First-principles data

| crystal | symmetry | system | theory | remark | result |
|---|---|---|---|---|---|
| bulk InF3 | R-3c | etch reaction InF3(s) + 3 iPrOH(g) → In(OiPr)3(g) + 3 HF(g) | RPBE//r²SCAN+rVV10 | only r2SCAN+rVV10 has a lab check's verdict | overall reaction energy per atom removed 3.13 eV |
| Pca2₁ HfO$_2$ with 6.25% La on cation sites and compensating vacancies on 1.56% of O sites, dopants filling adjacent cation planes perpendicular to the b axis in turn | - | stress-free Hf$_{30}$La$_2$O$_{63}$ supercell, uniform ferroelectric switching through the tetragonal phase | DFT-PBEsol | the same calculation in r2SCAN+rVV10 missed its lab check; the tetragonal structure is distorted; real films switch at far lower fields | intrinsic coercive field from the path's steepest slope (forward) 26.7 MV/cm; intrinsic coercive field from the path's steepest slope (backward) 14.3 MV/cm |
| OH* on hfac-precovered Rh(111) (1.3 hfac/nm²) | - | 1.57 nm² cell, hfac: hexafluoroacetylacetonate | rev-vdW-DF2 | this method missed its lab check on clean surfaces | formation energy (against H2O(g) and H2(g)) -0.19 eV |
| InGaZnO$_4$ (amorphous) | - | Ga atom (bonded to 4 O; 3.54 Å from the defect) at an O vacancy (charge +2; the missing O was bonded to 1 In, 1 Ga and 2 Zn; nearest metals Zn at 2.2 Å, Zn at 2.4 Å, Ga at 2.5 Å, In at 2.6 Å and Ga at 3.5 Å) | DFT-r2SCAN | not checked against measurements; a learned potential made the glass; without the cell's charged background, about 0.2 eV higher per unit of positive charge; with the core hole its sign may differ | initial-state Ga 1s binding-energy shift (relative to its element's mean in the defect-free film) -0.06 eV; initial-state Ga 1s binding-energy shift (relative to the same atom without the defect) 0.06 eV |